First-principles data

Calculations on P replacing N (P<sub>N</sub>) in BN [F-43m] (charge state q = 0) with HSE06 hybrid DFT yield a radial distance R of the 4 nearest B atoms from P of 1.76 Å and a k<sub>stretch</sub>(P–B) for the 4 nearest B atoms of 26.2 eV/Å². With r²SCAN+rVV10, we obtain for the reaction Si-C + HBr → Si-Br + H-C of one molecule with one Si-C bond in amorphous SiCN:H with a hydrogen content of 39 at.% (simulation cell Si<sub>36</sub>N<sub>22</sub>C<sub>28</sub>H<sub>54</sub>) (after reaction at one Si–C bond (1.92 Å) chosen for its low-lying transition state, where the attacked Si had 2 N and 2 C neighbors and the leaving C had 1 H and 3 Si, at 93°, 102° and 146° to the bond) (remark: the glass is a bond-switching model) a separation between the Si under attack and the departing C of 3.12 Å, a distance of the molecule's bromine atom from the attacked silicon atom of 2.29 Å, a d(Br_molecule–H_transferred) of 2.57 Å and a C(leaving)–H(transferred) distance of 1.08 Å. With HSE06 on r²SCAN geometries, we obtain for Cr substituting for Ga at the Ga core of a 90° Shockley partial in GaAs (gallium arsenide) [F-43m] (Burgers vector 1/6⟨112⟩, line along ⟨110⟩, glide plane (111), core structure: glide set, with the double-period reconstruction, one defect per 16.0 Å of line) (remark: the same calculation in r2SCAN missed its lab check in Si) a defect–dislocation interaction energy at defect charge q = 0, with attraction counted as positive of 0.60 eV. Calculations on the Σ5 (210)[001] symmetric tilt grain boundary in bcc Mo with r²SCAN + Landauer transport (remark: this method missed its lab check) yield an area-normalized resistance of 0.947 fΩ m², a 1 − T̄ (T̄ = mean electron transmission probability) of 53.4 % and a G/A (Landauer) of 0.5644 ×10¹⁵ S/m². With LAK on r²SCAN geometries, we obtain for an O atom (bonded to 1 In, 1 Ga and 1 Zn at 1.80 to 2.05 Å) in melt-quenched amorphous InGaZnO<sub>4</sub> (quench rate 270 K/ps) (defect-free, melt-quenched sample 8) (remark: such values missed their lab check; a learned potential made the glass) a nuclear quadrupole coupling constant C_Q of ¹⁷O of 3.99 MHz. With r²SCAN-D4//ωB97X-D3(BJ), we obtain for the gas-phase reaction Al(CH3CH(CH3)O)(CH3)2 + Si(OH)(CH3)(OSiH3)2 → Al(OSi(CH3)(OSiH3)2)(CH3)2 + CH3CH(CH3)OH (second reactant: a molecular model of a silanol beside a methyl; surface modeled: a low-k organosilicate) (remark: not checked against measurements; the pair has a much lower bound form, so the molecule may stay on the site instead; the new group bends back onto the metal, which a surface may not allow) an enthalpy of reaction at 298 K of -35.7 kJ mol⁻¹. Calculations on gaseous ZrCp(NMe2)2 (name: (cyclopentadienyl)bis(dimethylamido)zirconium) with binary-encounter-Bethe (BEB) theory on Hartree-Fock orbitals with an ωB97M-V threshold (remark: not checked against measurements; Hartree-Fock's electronic state may differ from DFT's) yield a total cross section for ionization by electron impact at 8 eV of 0.744 Å², a total cross section for ionization by electron impact at 10 eV of 1.84 Å², a total cross section for ionization by electron impact at 12 eV of 3.52 Å², a total cross section for ionization by electron impact at 15 eV of 6.36 Å², a total cross section for ionization by electron impact at 20 eV of 12.7 Å² and a total cross section for ionization by electron impact at 30 eV of 22.1 Å². With r²SCAN ΔSCF, we obtain for an O atom (of a hydroxyl; neighbours In at 2.12 Å (which has 6 O), In at 2.25 Å (4 O), In at 2.43 Å (6 O); H at 0.969 Å; 0.97 Å from the defect) at interstitial H (charge -1; as a hydroxyl; nearest metals Ga at 2.7 Å, In at 2.7 Å, In at 2.8 Å, In at 2.9 Å and In at 3.1 Å) in In-Ga-Zn oxide (amorphous, 2:2:1 metal atomic ratio) (remark: a learned potential made the glass; metals trap two of the electrons, and in HSE06 such forms are almost never as stable as charge +1; without the cell's charged background, about 0.2 eV higher per unit of positive charge) an E<sub>B</sub>(O 1s) − ⟨E<sub>B</sub>(O 1s, defect-free film)⟩ of 0.72 eV.